First-principles data

diffusion of the pair of substitutional B and a vacancy on Si sites along the Σ5 (310)[001] symmetric tilt grain boundary in fluorite CoSi2
functional: RPBE
remark: not checked against measurements; a lower path may exist
migration energy barrier in the [001] direction: 2.51 eV
migration energy barrier in the [1-30] direction: 2.74 eV
excess migration barrier over bulk for the easiest direction: 1.16 eV
migration barrier in the easiest direction minus the bulk's, plus the segregation energy: -0.93 eV

amorphous InGaZnO_x (In/Ga/Zn molar ratio 2/3/1), nearest metal to an H on metal at interstitial H (charge -1)
functional: HSE06 on r2SCAN geometries
remark: such values missed their lab check, which had only other elements; a learned potential made the glass; some sites aren't minima in HSE06; some sites include a lasting rearrangement of the glass; most sites probably have a lower form
mean magnitude of the ¹¹⁵In quadrupolar coupling constant C_Q over 11 sites where that atom is In: 287 MHz
lowest absolute value of C_Q(¹¹⁵In) across 11 sites occupied by indium: 132 MHz
max. absolute ¹¹⁵In QCC (C_Q, 11 In sites): 429 MHz
1σ spread in the magnitude of C_Q(¹¹⁵In) across 11 In sites: 91 MHz
mean abs(C_Q) of ¹¹⁵In over 5 sites coordinated by 4 O and 1 H: 302 MHz
mean abs(C_Q) of ¹¹⁵In over 6 sites coordinated by 5 O and 1 H: 275 MHz

T-phase (P42/nmc) HfO2 (101) film with 6 layers of metal ions and vacuum on both sides, hkl for a 3.6 × 3.6 × 5.2 Å cell, adsorbate-free, 2 Hf → Sm substitution + 1 O vacancy per 45 Å² cell, Sm in cation layer 2 (surface = 1)
functional: r2SCAN+rVV10
remark: not checked against measurements; the doped film is only metastable
mean change on doping in the bond vectors of cation layer 1, counted from the face near the dopants: 0.52 Å
mean change on doping in the bond vectors of cation layer 2, counted from the face near the dopants: 0.37 Å
mean change on doping in the bond vectors of cation layer 3, counted from the face near the dopants: 0.15 Å
mean change on doping in the bond vectors of cation layer 4, counted from the face near the dopants: 0.07 Å
mean change on doping in the bond vectors of cation layer 5, counted from the face near the dopants: 0.04 Å
mean change on doping in the bond vectors of cation layer 6, counted from the face near the dopants: 0.02 Å

amorphous In-Zn oxide (In:Zn = 1:3), Zn atom (bonded to 4 O; 3.34 Å from the defect) at interstitial H (charge -1; as a hydroxyl; nearest metals Zn at 2.5 Å, In at 2.5 Å, Zn at 2.6 Å, In at 2.7 Å and Zn at 2.7 Å)
functional: r²SCAN
remark: such values missed their lab check; a learned potential made the glass; it may ionize in a larger cell; metals trap two of the electrons, and in HSE06 such forms are almost never as stable as charge +1
⁶⁷Zn quadrupolar coupling constant C_Q: 36.4 MHz
asymmetry ηQ of the quadrupole coupling tensor: 0.49

MnP-type NiSi with Sn substituted on Ni sites at the (011) twin boundary, most energetically favourable site, 1 impurity atom per 0.66 nm²
functional: r²SCAN
smallest Sn-Ni spacing around the Sn solute: 2.60 Å
smallest Sn-Si spacing around the Sn solute: 2.60 Å
Bader charge on the Sn solute atom: 0.41 e
Voronoi volume VV of solute Sn: 15.0 Å³

aqueous-phase Si-Si bond-breaking reaction of OH⁻ with Si(OSiH3)(SiH3)2-SiH3 (a model compound for silicon underneath its native oxide layer), with 3 extra explicit water molecules and 1 M etchant, via an associative route
functional: ωB97M-V/C-PCM//B3LYP-D4
remark: this method missed its lab check
Δ‡G at 25 °C (greatest increase from the reactants or any preceding local minimum): 30.7 kJ/mol
base-10 logarithm of the per-bond Eyring rate in s⁻¹ at 25 °C and an etchant concentration of 1 mol L⁻¹: 7.4

β-Ga2O3 (C2/m), nearest-neighbor C_O–Mg_Ga pair, charge +2, spin 1/2, on the O site with 3 Ga at a mean 1.91 Å and the Ga site with 6 O at a mean 2.00 Å, about C1 symmetry, nucleus: Ga with 5 O at 1.88 to 2.05 Å, 2.49 Å from the atom with the most spin
functional: DD-PBE0 on HSE06 geometries
remark: the isotropic part lacks core polarization
Fermi contact term for ⁶⁹Ga: -36.8 MHz
⁶⁹Ga anisotropic hyperfine parameter b (A∥ = a + 2b): 6.65 MHz

argutite (GeO2), Sr_Ge
functional: HSE
remark: a charge may not be stable; the host's gap may be too narrow
(0/-1) level relative to the valence band maximum: 0.98 eV
(0/-1) level's depth below the conduction band minimum: 2.79 eV
(-1/-2) level relative to the valence band maximum: 1.06 eV
(-1/-2) level's depth below the conduction band minimum: 2.72 eV